- YCoSi (space group P4/nmm), (100) surface, 7.8 Å film: DFT-r2SCAN work function 3.37 eV
- NbTe3 (space group Cmcm), sheet, 1 layer: r²SCAN+D3(BJ) work function 4.95 eV
- InSn2, (001) surface slab, about 7 Å thick: DFT-PBEsol work function 4.04 eV
- Zr4Zn2S (space group C2/m), (010) surface, 9.4 Å film: HSEsol work function 3.34 eV
- Pd5Sn (space group C2/m), (1 0 0) surface plane, 16.5 Å film: DFT-r2SCAN work function 4.54 eV
- Sc3Ir2Co (space group Cmmm), (010) surface, 13.4 Å film: DFT-PBEsol work function 4.03 eV
- SrCuGa2Al (space group I-4m2), (100) surface, 4.2 Å film: r²SCAN+SOC work function 3.29 eV
- Pt8Te (space group I4/mmm), (0 0 1) surface plane, 5.9 Å film: r²SCAN+SOC work function 5.41 eV
- Ga6Te5Se, Sn substituting for Ga (site 2 of 6) in a sheet, 1 in 18: DFT-PBEsol (remark: doubtful) work function 4.15 eV
- Ru2Co3Ni2 (space group Cm), (010) surface, 5.3 Å film: DFT-PBEsol work function 4.97 eV
- Nb8Ni (space group I4/mmm), (100) surface, 14.3 Å film: DFT-r2SCAN work function 3.62 eV
- SrNi2P2 (space group I4/mmm), (1 0 0) surface plane, 15.6 Å film: DFT (LDA) work function 4.23 eV